DFT results

Within rev-vdW-DF2, Ta(NH$_3$)F$_3$* → Ta(NH$_3$)F$_2$* + F* on the N-terminated ε-TaN(10-11) surface (remark: the barrier may be too low, as DFT didn't follow the whole path) is found to have a breaking Ta-F bond distance at the TS of 2.72 Å, a magnitude of the imaginary vibrational wavenumber at the saddle point, slab kept rigid of 54 cm⁻¹, a net charge on the adsorbate at the saddle point (Bader partitioning) of -0.36 e and a ZPE correction to E$_a$,fwd of -0.03 eV.